{"compound": "Au₂Zn₄Ga", "space_group": "C2/m", "method": "DFT-r2SCAN", "interband ε_2 at 0.5 eV": 58, "interband ε_2 at 0.75 eV": 65, "interband ε_2 at 1 eV": 46, "interband ε_2 at 1.25 eV": 40, "interband ε_2 at 1.5 eV": 32, "interband ε_2 at 2 eV": 30}
{"compound": "TaWCrMn", "space_group": "F-43m", "method": "DFT-r2SCAN", "interband ε_2 at 0.5 eV": 68, "interband ε_2 at 0.75 eV": 29, "interband ε_2 at 1 eV": 29, "interband ε_2 at 1.25 eV": 43, "interband ε_2 at 1.5 eV": 47, "interband ε_2 at 2 eV": 44}
{"compound": "Hf6BBi2", "space_group": "P-62m", "method": "DFT-r2SCAN", "interband ε_2 at 0.5 eV": 30, "interband ε_2 at 0.75 eV": 34, "interband ε_2 at 1 eV": 34, "interband ε_2 at 1.25 eV": 29, "interband ε_2 at 1.5 eV": 25, "interband ε_2 at 2 eV": 22}
{"compound": "Al3Te4", "space_group": "R-3m", "method": "r2SCAN+rVV10", "interband ε_2 at 0.5 eV": 0.00, "interband ε_2 at 0.75 eV": 0.15, "interband ε_2 at 1 eV": 18, "interband ε_2 at 1.25 eV": 9.6, "interband ε_2 at 1.5 eV": 3.6, "interband ε_2 at 2 eV": 3.6}
{"compound": "Ta₅Mo₄Cr", "space_group": "P4/mmm", "method": "DFT-r2SCAN", "interband ε_2 at 0.5 eV": 73, "interband ε_2 at 0.75 eV": 36, "interband ε_2 at 1 eV": 32, "interband ε_2 at 1.25 eV": 29, "interband ε_2 at 1.5 eV": 18, "interband ε_2 at 2 eV": 17}
{"compound": "HfAuIn₂", "space_group": "P4/mmm", "method": "DFT-r2SCAN", "interband ε_2 at 3 eV": 16, "interband ε_2 at 5 eV": 11}
{"compound": "CuAgZn₂", "space_group": "P4/mmm", "method": "DFT-r2SCAN", "interband ε_2 at 0.5 eV": 12, "interband ε_2 at 0.75 eV": 2.4, "interband ε_2 at 1 eV": 0.90, "interband ε_2 at 1.25 eV": 0.46, "interband ε_2 at 1.5 eV": 0.43, "interband ε_2 at 2 eV": 8.0}
{"compound": "Sc₂CuZn₅", "space_group": "Cmcm", "method": "DFT-r2SCAN", "interband ε_2 at 0.5 eV": 113, "interband ε_2 at 0.75 eV": 77, "interband ε_2 at 1 eV": 45, "interband ε_2 at 1.25 eV": 29, "interband ε_2 at 1.5 eV": 19, "interband ε_2 at 2 eV": 11}
{"compound": "SrPt₅Sb₂", "space_group": "Immm", "method": "DFT-r2SCAN", "interband ε_2 at 3 eV": 8.5, "interband ε_2 at 5 eV": 7.1}
{"compound": "LaCu2Zn10", "space_group": "Fmmm", "method": "DFT-r2SCAN", "interband ε_2 at 3 eV": 11, "interband ε_2 at 5 eV": 5.8}
{"compound": "AuBiSb2", "space_group": "C2/m", "method": "r2SCAN+rVV10", "interband ε_2 at 3 eV": 7.2, "interband ε_2 at 5 eV": 3.9}
{"compound": "CaIrSn3", "space_group": "I4mm", "method": "DFT-r2SCAN", "interband ε_2 at 3 eV": 13, "interband ε_2 at 5 eV": 8.5}
{"compound": "HfRu₄Al₃", "space_group": "Pmmm", "method": "DFT-r2SCAN", "interband ε_2 at 3 eV": 14, "interband ε_2 at 5 eV": 10}
{"compound": "AgGa7Al3", "space_group": "P3m1", "method": "DFT-r2SCAN", "interband ε_2 at 0.5 eV": 285, "interband ε_2 at 0.75 eV": 152, "interband ε_2 at 1 eV": 91, "interband ε_2 at 1.25 eV": 70, "interband ε_2 at 1.5 eV": 53, "interband ε_2 at 2 eV": 31}
{"compound": "Sc₆In₂O", "space_group": "Fm3̄m", "method": "DFT-r2SCAN", "interband ε_2 at 3 eV": 10, "interband ε_2 at 5 eV": 10}
{"compound": "AuGeTe", "space_group": "Pmn21", "method": "r2SCAN+rVV10", "interband ε_2 at 0.5 eV": 10, "interband ε_2 at 0.75 eV": 5.0, "interband ε_2 at 1 eV": 6.0, "interband ε_2 at 1.25 eV": 6.1, "interband ε_2 at 1.5 eV": 9.7, "interband ε_2 at 2 eV": 22}
{"compound": "ZrRuB₄", "space_group": "Cmmm", "method": "DFT-r2SCAN", "interband ε_2 at 3 eV": 17, "interband ε_2 at 5 eV": 10}
{"compound": "Ti₆Zn₂CN", "space_group": "Fm3̄m", "method": "DFT-r2SCAN", "interband ε_2 at 0.5 eV": 7.3, "interband ε_2 at 0.75 eV": 16, "interband ε_2 at 1 eV": 16, "interband ε_2 at 1.25 eV": 18, "interband ε_2 at 1.5 eV": 21, "interband ε_2 at 2 eV": 24}
{"compound": "ScCoIr₂B₂", "space_group": "Cmmm", "method": "DFT-r2SCAN", "interband ε_2 at 0.5 eV": 50, "interband ε_2 at 0.75 eV": 26, "interband ε_2 at 1 eV": 21, "interband ε_2 at 1.25 eV": 22, "interband ε_2 at 1.5 eV": 30, "interband ε_2 at 2 eV": 20}
{"compound": "Bi₈S₃", "space_group": "R3̄m", "method": "r2SCAN+rVV10", "interband ε_2 at 0.5 eV": 40, "interband ε_2 at 0.75 eV": 28, "interband ε_2 at 1 eV": 22, "interband ε_2 at 1.25 eV": 20, "interband ε_2 at 1.5 eV": 18, "interband ε_2 at 2 eV": 24}
{"compound": "Ca₃PtIn₃Sn₂", "space_group": "P6̄2m", "method": "DFT-r2SCAN", "interband ε_2 at 3 eV": 13, "interband ε_2 at 5 eV": 5.9}
{"compound": "Hf₆ZnSe₂", "space_group": "P6̄2m", "method": "DFT-r2SCAN", "interband ε_2 at 0.5 eV": 41, "interband ε_2 at 0.75 eV": 41, "interband ε_2 at 1 eV": 43, "interband ε_2 at 1.25 eV": 38, "interband ε_2 at 1.5 eV": 35, "interband ε_2 at 2 eV": 27}
{"compound": "Mn6Sn2CN", "space_group": "P4/mmm", "method": "DFT-r2SCAN", "interband ε_2 at 0.5 eV": 44, "interband ε_2 at 0.75 eV": 41, "interband ε_2 at 1 eV": 30, "interband ε_2 at 1.25 eV": 28, "interband ε_2 at 1.5 eV": 24, "interband ε_2 at 2 eV": 16}
{"compound": "LaRhBr", "space_group": "R3̄m", "method": "r2SCAN+rVV10", "interband ε_2 at 3 eV": 11, "interband ε_2 at 5 eV": 7.6}
{"compound": "Hf₃Ir₂Au₃", "space_group": "P6̄2m", "method": "DFT-r2SCAN", "interband ε_2 at 0.5 eV": 79, "interband ε_2 at 0.75 eV": 54, "interband ε_2 at 1 eV": 38, "interband ε_2 at 1.25 eV": 36, "interband ε_2 at 1.5 eV": 26, "interband ε_2 at 2 eV": 17}
{"compound": "YAg6Al6", "space_group": "Immm", "method": "DFT-r2SCAN", "interband ε_2 at 0.5 eV": 89, "interband ε_2 at 0.75 eV": 79, "interband ε_2 at 1 eV": 54, "interband ε_2 at 1.25 eV": 39, "interband ε_2 at 1.5 eV": 33, "interband ε_2 at 2 eV": 28}
{"compound": "Y5ZnTe4", "space_group": "I4/m", "method": "r2SCAN+rVV10", "interband ε_2 at 0.5 eV": 28, "interband ε_2 at 0.75 eV": 26, "interband ε_2 at 1 eV": 24, "interband ε_2 at 1.25 eV": 17, "interband ε_2 at 1.5 eV": 11, "interband ε_2 at 2 eV": 7.9}
{"compound": "LaNi2", "space_group": "I41/amd", "method": "DFT-r2SCAN", "interband ε_2 at 3 eV": 18, "interband ε_2 at 5 eV": 5.1}
{"compound": "La₃Ir₂Ge₄", "space_group": "C2/m", "method": "DFT-r2SCAN", "interband ε_2 at 0.5 eV": 50, "interband ε_2 at 0.75 eV": 31, "interband ε_2 at 1 eV": 26, "interband ε_2 at 1.25 eV": 23, "interband ε_2 at 1.5 eV": 17, "interband ε_2 at 2 eV": 12}
{"compound": "Ba2Ga2As2P", "space_group": "C2/m", "method": "r2SCAN+rVV10", "interband ε_2 at 3 eV": 12, "interband ε_2 at 5 eV": 11}
{"compound": "Sc₂Ru₃Si₄", "space_group": "C2/c", "method": "DFT-r2SCAN", "interband ε_2 at 3 eV": 18, "interband ε_2 at 5 eV": 10}
{"compound": "Li₄Si₂H", "space_group": "Cmmm", "method": "DFT-r2SCAN", "interband ε_2 at 3 eV": 9.5, "interband ε_2 at 5 eV": 11}